Computed values

When substitutional strontium on the aluminum site (Sr_Al) in wurtzite AlN (charge +2, spin 3/2, about Cs symmetry, nucleus: Al with 4 N at 1.85 to 1.92 Å, 1.92 Å from the atom with the most spin, mean of 2 alike) is calculated with DD-PBE0 on HSE06 geometries (remark: the ground state is unsure; the isotropic part lacks core polarization), the isotropic ²⁷Al HFCC is -8.64 MHz and the b(²⁷Al) = (A_∥ − A_iso)/2 is 0.22 MHz.